| Compound | Symmetry | System | Method | Average outward displacement of the defect's nearest neighbors [angstrom] | Largest host-atom relaxation distance [angstrom] |
|---|---|---|---|---|---|
| AgLi₃ | Fm3̄m | neutral Li antisite on the Ag site (Li_Ag), periodic cell with 32 atoms | LDA | 0.080 | 0.080 |
| Ni₆PtFe | P4/mmm | neutral Pt antisite on the Ni site (Pt_Ni) (next to 4 Fe and 8 Ni), periodic cell with 32 atoms | PBEsol | 0.052 | 0.055 |
| ordered In₀.₅Ga₀.₂₅Al₀.₂₅P | I4̄ | neutral vacant Al site (Va_Al), periodic cell with 32 atoms | PBEsol | -0.232 | 0.232 |
| InSb | - | neutral vacant Sb site (Va_Sb), periodic cell with 32 atoms | LDA | -0.450 | 0.450 |
| Al₂Ga₂SiO₈ | C2/m | neutral vacant O site (Va_O) (next to 2 Al and 1 Si), periodic cell with 26 atoms | PBEsol | -0.043 | 0.093 |
| ordered W₀.₅Mo₀.₅SeTe | P3m1 | neutral vacant Mo site (Va_Mo), periodic cell with 24 atoms | rev-vdW-DF2 | -0.068 | 0.132 |
| AgAlSeTe | I212121 | neutral Ag vacancy, 32-atom cell | PBEsol | -0.213 | 0.286 |
| Al₂GaN₃ | P3m1 | neutral vacant N site (Va_N) (site 3 of 6), periodic cell with 48 atoms | PBEsol | -0.041 | 0.136 |
| CSi3 | P3m1 | neutral Si vacancy (next to 3 C), 36-atom cell | PBEsol | 0.349 | 0.455 |
| Sn2Si3Ge5 | C2 | neutral Si vacancy (site 2 of 2), 30-atom cell | PBEsol | -0.408 | 0.514 |
| CuP₂ | P2₁/c | neutral vacant P site (Va_P) (4-fold site), periodic cell with 24 atoms | PBEsol | -0.020 | 0.552 |
| Al₈Cu₂PtRu | C222 | neutral Pt antisite on the Cu site (Pt_Cu) (next to 8 Al and 2 Ru), periodic cell with 36 atoms | PBEsol | 0.024 | 0.111 |
| ZnMg₅O₆ | Cmmm | neutral vacant Mg site (Va_Mg) (site 3 of 3), periodic cell with 24 atoms | r2SCAN | 0.125 | 0.227 |
| hexagonal ReB2 | P63/mmc | neutral Re vacancy, 24-atom cell | PBEsol | -0.022 | 0.032 |
| ordered CoNiSi₀.₅Ge₀.₅ | Pm | neutral Co antisite on the Ge site (Co_Ge) (next to 6 Co and 4 Ni), periodic cell with 24 atoms | PBE | -0.017 | 0.107 |
| ordered GaTe₀.₂₅Se₀.₇₅ | P3m1 | neutral Ga antisite on the Se site (Ga_Se) (site 2 of 3), periodic cell with 32 atoms | PBE+D3(BJ) | -0.082 | 0.164 |
| Ge3Si5 | P3m1 | neutral Ge vacancy (site 2 of 3), 32-atom cell | PBEsol | -0.254 | 0.514 |
| ordered Sn₀.₅Ge₀.₅S₀.₅Se₀.₅ | Pm | neutral vacant S site (Va_S) (next to 3 Ge), periodic cell with 32 atoms | rev-vdW-DF2 | -0.287 | 0.548 |
| ordered MoS₀.₇₅Se₀.₇₅Te₀.₅ | Pm | neutral vacant Se site (Va_Se) (site 2 of 3), periodic cell with 24 atoms | r²SCAN+D3(BJ) | -0.055 | 0.067 |
| ZrHfAl₄C₅ | R3m | neutral vacant Al site (Va_Al) (site 1 of 4), periodic cell with 33 atoms | PBE | 0.038 | 0.138 |
| SnSi₅Ge₆ | P3m1 | neutral vacant Ge site (Va_Ge) (site 4 of 6), periodic cell with 36 atoms | PBE | -0.625 | 2.088 |
| GeSi₂N₄ | Imma | neutral Ge antisite on the Si site (Ge_Si) (4-fold site), periodic cell with 28 atoms | PBEsol | 0.068 | 0.070 |
| W₃Hf₃C₅ | Cm | neutral W antisite on the Hf site (W_Hf) (site 2 of 2), periodic cell with 33 atoms | r2SCAN | -0.031 | 0.081 |
| ilmenite-type TiZnO₃ | R3̄ | neutral vacant O site (Va_O), periodic cell with 40 atoms | r2SCAN | -0.120 | 0.621 |